- monoclinic IrWO₆ (P2₁/c): r2SCAN width of the clear window above the lowest plasmon 0.00 eV, width of the hyperbolic range of photon energy 0.10 eV, chroma C* 8, lightness L* 60, redness a* -8, yellowness b* 3
- full-Heusler Co₂FeAl: r2SCAN width of the clear window above the lowest plasmon 0.00 eV, width of the hyperbolic range of photon energy 0.00 eV, chroma C* 14, lightness L* 86, redness a* -10, yellowness b* 9
- SrNbO3 (Pnma): r2SCAN+rVV10 width of the clear window above the lowest plasmon 2.74 eV, width of the hyperbolic range of photon energy 0.00 eV, chroma C* 87, lightness L* 62, redness a* 49, yellowness b* 72
- orthorhombic ZrSeBr (Pmmn): r2SCAN width of the clear window above the lowest plasmon 0.11 eV, width of the hyperbolic range of photon energy 1.59 eV, chroma C* 11, lightness L* 53, redness a* 7, yellowness b* -9
- monoclinic SrCaAg (P2₁/c): r2SCAN width of the clear window above the lowest plasmon 0.00 eV, width of the hyperbolic range of photon energy 0.00 eV, chroma C* 7, lightness L* 88, redness a* -1, yellowness b* 7
- monoclinic La₃PTe₂ (C2/m): r2SCAN width of the clear window above the lowest plasmon 0.00 eV, width of the hyperbolic range of photon energy 0.00 eV, chroma C* 12, lightness L* 53, redness a* -7, yellowness b* -10
- tetragonal La₄SbTe₂ (I-42d): r2SCAN+rVV10 width of the clear window above the lowest plasmon 0.00 eV, width of the hyperbolic range of photon energy 0.00 eV, chroma C* 32, lightness L* 58, redness a* 32, yellowness b* 0.0
- Li3F2 (R-3m): r2SCAN+rVV10 width of the clear window above the lowest plasmon 7.64 eV, width of the hyperbolic range of photon energy 3.20 eV, chroma C* 1, lightness L* 84, redness a* 0.00, yellowness b* 1
- La4GeAsTe2 (P2/m): r2SCAN width of the clear window above the lowest plasmon 0.12 eV, width of the hyperbolic range of photon energy 0.00 eV, chroma C* 5, lightness L* 61, redness a* -3, yellowness b* -5
- cubic Ni₂InO₄ (Fd-3m): r2SCAN width of the clear window above the lowest plasmon 0.22 eV, width of the hyperbolic range of photon energy 0.00 eV, chroma C* 15, lightness L* 44, redness a* 5, yellowness b* -14
- orthorhombic K₃Tl₄Te₄ (Immm): r2SCAN width of the clear window above the lowest plasmon 0.07 eV, width of the hyperbolic range of photon energy 0.17 eV, chroma C* 7, lightness L* 60.4, redness a* -1, yellowness b* -7
- cubic strontium molybdate(IV): r2SCAN width of the clear window above the lowest plasmon 1.42 eV, chroma C* 54, lightness L* 81, redness a* -10, yellowness b* 53, least plasma energy over polarisations 2.03 eV
- CuS2 (Pnnm): r2SCAN+rVV10 width of the clear window above the lowest plasmon 0.00 eV, width of the hyperbolic range of photon energy 0.00 eV, chroma C* 40, lightness L* 46, redness a* 39, yellowness b* -9
- GdFeO3-type SRO: r2SCAN width of the clear window above the lowest plasmon 0.00 eV, width of the hyperbolic range of photon energy 0.00 eV, chroma C* 12, lightness L* 50, redness a* 8, yellowness b* -9
- tetragonal CaY₂O₂ (I4/mmm): r2SCAN+rVV10 width of the clear window above the lowest plasmon 1.35 eV, width of the hyperbolic range of photon energy 0.29 eV, chroma C* 49, lightness L* 74, redness a* -9, yellowness b* 48
- orthorhombic Ca₃Bi₂O (Cmcm): r2SCAN+rVV10 width of the clear window above the lowest plasmon 0.01 eV, width of the hyperbolic range of photon energy 2.22 eV, chroma C* 20, lightness L* 70, redness a* -6, yellowness b* 19